Calculated properties

a Σ17(410) grain boundary in Cu with O for its roomy atom by r²SCAN (our DFT code, on a learned potential's structure, grain ang: 14, mesh ang: 45, relaxed ang: 10) → segregation energy normalised per defect -1.04 eV
Σ7(123) Mo GB (form 2) + C_i (site 1) + C_Mo (tight site) by r²SCAN (VASP, on a learned potential's structure, cutoff ev: 450, mesh ang: 32, semicore: True) → segregation energy normalised per defect -1.83 eV
(11-21) ruthenium grain boundary containing an interstitial sulfur impurity in cavity 1 by HSE06 (our DFT code, on a learned potential's structure, coarse mesh) → segregation energy normalised per defect -1.17 eV, grain boundary excess energy 0.23 J/m^2
a Σ9(114) grain boundary in W, second form, with Cl in hole 2 and Cl for its roomy atom by DFT-r2SCAN → segregation energy normalised per defect -2.87 eV, grain boundary excess energy 0.9 J/m^2, grain boundary expansion 1.02 Å, specific resistance 1.650 fΩ m²
a Σ11(113) grain boundary in Cu with S for its roomy atom by r²SCAN (our DFT code, on a learned potential's structure, mesh ang: 32) → segregation energy normalised per defect -0.22 eV, grain boundary excess energy 0.0300 J/m^2
a Σ5(310) grain boundary in Co with C in hole 1 by r²SCAN (VASP, cutoff ev: 450, mesh ang: 45) → segregation energy normalised per defect -0.89 eV, grain boundary excess energy 0.68 J/m^2
Σ3(111) molybdenum boundary with one S atom inserted in cavity 1 and another in cavity 3 by PET-MAD (a learned potential) → segregation energy normalised per defect -1.94 eV, grain boundary expansion 1.78 Å
a Σ3 twist (110) grain boundary in Cu with its tight atom taken out by DFT-r2SCAN → segregation energy normalised per defect -1.14 eV, grain boundary excess energy 0.843 J/m^2, grain boundary expansion 0.171 Å, specific resistance 0.133 fΩ m²
Σ13(510) CSL boundary in Mo whose spacious atomic site and crowded atomic site are both vacant by HSE06 (our DFT code, on a learned potential's structure, coarse mesh) → segregation energy normalised per defect -3.35 eV, grain boundary excess energy 2.23 J/m^2
Σ11(332) W GB co-doped with H at the large-volume substitutional site and O at interstitial position 3 by DFT-r2SCAN → segregation energy normalised per defect -1.57 eV, grain boundary excess energy 0.42 J/m^2, grain boundary expansion 1.12 Å, specific resistance 2.091 fΩ m²
Σ13(510) grain boundary in W with S at both interstitial site 3 and the tight substitutional site, in a 2-fold supercell by r²SCAN (VASP, on a learned potential's structure, cutoff ev: 450, mesh ang: 32, semicore: True) → segregation energy normalised per defect -1.89 eV, grain boundary excess energy 1.29 J/m^2
a Σ3(111) grain boundary in Ir with Si for its roomy atom, in a 3-fold cell by LDA (Quantum ESPRESSO, on a learned potential's structure, mesh ang: 32) → segregation energy normalised per defect -0.0600 eV
Ru (10-11) GB with O at both interstitial site 2 and the small-volume substitutional site by DFT-r2SCAN → segregation energy normalised per defect -1.83 eV, grain boundary excess energy -3.87 J/m^2, grain boundary expansion 1.05 Å, specific resistance 0.976 fΩ m²
Σ5(310) grain boundary in Ir with B at interstitial site 1 and C at interstitial site 2 by DFT-r2SCAN → segregation energy normalised per defect -1.73 eV, grain boundary excess energy -0.67 J/m^2, grain boundary expansion 0.704 Å, specific resistance 0.826 fΩ m²
Σ5 (310) boundary in iridium containing a substitutional chlorine impurity at the expanded site by DFT-r2SCAN → segregation energy normalised per defect -2.58 eV, grain boundary expansion 1.26 Å
a Σ9(221) grain boundary in Co with S in hole 1 and F for its tight atom, in a 2-fold cell by DFT-r2SCAN → segregation energy normalised per defect -1.27 eV, grain boundary excess energy 0.18 J/m^2, grain boundary expansion 0.896 Å, specific resistance 1.104 fΩ m²